## K2Al4GeSiAs2 [P3m1, no. 156]
HSE06 results
calculated minimum vertical gap between the valence and conduction bands: 0.78 eV

## BaPrAuS3 [Cmcm, no. 63]
HSE06 results
remark: 4f levels left out
calculated minimum vertical gap between the valence and conduction bands: 2.58 eV
calculated band gap including spin-orbit coupling: 2.27 eV

## Rb2Tl2PbO6 [C2/m]
HSE06 results
calculated minimum vertical gap between the valence and conduction bands: 2.16 eV
calculated band gap including spin-orbit coupling: 2.15 eV

## InSb3S6 [P21/m, no. 11]
HSE06 results
calculated minimum vertical gap between the valence and conduction bands: 1.10 eV
calculated band gap including spin-orbit coupling: 1.01 eV

## Bi2Nb3Te5 [I-43m, no. 217]
HSE06 results
calculated minimum vertical gap between the valence and conduction bands: 1.04 eV

## Sm8Si4O14Te5Se [I41/amd, no. 141]
r2SCANh results
remark: 4f levels left out
calculated minimum vertical gap between the valence and conduction bands: 2.78 eV

## o-MgB12C2
HSE06 results
calculated minimum vertical gap between the valence and conduction bands: 3.11 eV

## LaNiO2(AsO4) [P21/m]
HSE06 results
calculated minimum vertical gap between the valence and conduction bands: 2.55 eV

## GeTe [Pnma]
r2SCAN+rVV10 results
calculated minimum vertical gap between the valence and conduction bands: 0.58 eV

## PtSiP [P21/c, no. 14]
HSE06 results
calculated minimum vertical gap between the valence and conduction bands: 1.02 eV

## CsPr2LuI2O12 [P-3, no. 147]
r2SCAN0 results
remark: 4f levels left out
calculated minimum vertical gap between the valence and conduction bands: 6.24 eV

## NASICON-type MnTi4(PO4)6
HSE06 results
calculated minimum vertical gap between the valence and conduction bands: 4.11 eV

## Sr3WO6 [P21/c, no. 14]
r2SCANh results
calculated minimum vertical gap between the valence and conduction bands: 4.55 eV
ρ_calc: 6.15 g/cm^3
energy above the lowest-energy combination of other phases: 6 meV/atom

## BeThO3 [Pm-3m, no. 221]
r2SCANh results
calculated minimum vertical gap between the valence and conduction bands: 4.04 eV
calculated band gap including spin-orbit coupling: 3.89 eV
ρ_calc: 10.00 g/cm^3
energy above the lowest-energy combination of other phases: 397 meV/atom

## LiPdF5 [C2/c, no. 15]
HSE06 results
calculated minimum vertical gap between the valence and conduction bands: 2.28 eV

## Cu2SnSiS4 [P3121, no. 152]
r2SCANh results
calculated minimum vertical gap between the valence and conduction bands: 2.50 eV
calculated band gap including spin-orbit coupling: 2.08 eV
ρ_calc: 4.13 g/cm^3
energy above the lowest-energy combination of other phases: 36 meV/atom